Formula  Space group  Case  Functional  Remark  Theoretical band gap [eV]
Be2CdZnTe4  P3m1  -  HISS+SOC  -  2.06
Pd-Ag-Sn compound Pd₂AgSn₂  P-3m1, #164  -  HISS+SOC  -  0.00
sodium strontium aluminum hydride NaSrAlH₆  F-43m, #216  -  DFT-HSE06  -  3.62
AgCuHgSe₂SnTe₂  C2, #5  under biaxial strain of +0.8% in the (010) plane  MVS  -  0.38
AsB₄P₂Sb  Pmm2, #25  under 10 GPa  LMBJ  -  1.10
Ga₂O₄Zn spinel  -  uniaxial strain ∥ [111]: -1.5%, transverse dimensions constant  DFT-HSE06  -  4.50
SnPbGe2  Pmc21  -  r2SCAN+rVV10  -  0.00
AsB₃GaN₃  P3m1, #156  -  SCAN  doubtful: the cell isn't fully relaxed  0.00
ordered Y₃Zn₂In₀.₅Ga₀.₅  C2/m, #12  -  vdW-DF-cx  -  0.00
CaPd2Zn2  I4/mmm  -  AM05  -  0.00
PbS2  Fd-3m  -  rSCAN  -  0.55
Al-Ag compound AlAg₂  I4/mmm, #139  -  HISS  -  0.00
Zr-W-Pt compound Zr₆WPt  I4/mmm, #139  -1.6% [110] uniaxial strain  DFT-PBEsol  -  0.00
Nb-Cd compound NbCd₃  Pm-3m, #221  same cell size and shape as NbIr₃  DFT-HSE06  -  0.00
Hg₂S₅SeZn₄  R3m, #160  under biaxial strain of -1% in the (0001) plane  DFT-r2SCAN  -  0.89
Ge₂PbSi₂  R3m, #160  same cell size and shape as SnGe₂Si₂  DFT-HSE06  -  0.00
calcium selenide CaSe₃  Aea2, #41  -  DFT (LDA)  -  0.00
Au2MnGeSe4  I-42m  -  DFT-HSE06  -  0.00
ordered SrTe₀.₂₅Se₀.₇₅  R-3m, #166  -  MN15  -  3.61
Be₃HgS₂Se₂  Pmm2, #25  under biaxial strain of -1.6% in the (001) plane  LAK  -  1.70
MgTiF6  Fm-3m  -  GW (G0W0@r2SCAN)  -  9.00
Nb-Ru-Ni compound NbRu₂Ni  P4/mmm, #123  -  DFT-HSE06  -  0.00
Ti-Ru-Zn compound Ti₂RuZn  P4/mmm, #123  -2% [001] uniaxial strain  DFT-HSE06  -  0.00
GaAl2Sb3  Imm2  -  r2SCAN+SOC  -  0.87